Crystal  Case  Functional  Remark  Polar displacement of the metals along the metal-oxygen chain axis [Å]
an NbOI2-type monolayer of TaOBrI (Br above, I below)  relaxed from a polar start  PBEsol  the same calculation in r2SCAN+rVV10 missed its lab check; it has no polar well  0.000